According to r2SCAN meta-GGA, Nb3Fe7CoAl (P3m1, no. 156) (remark: not the ground state) has a DOS near EF (about ±0.4 eV) of 0.786 states/eV per atom, a spin polarization near the Fermi level of 18.86 % and a maximum site-projected spin moment of 2.562 μ_B.
According to r2SCAN meta-GGA, Fe5Co3 (Im-3m) has a computed bandgap of 0.0 eV.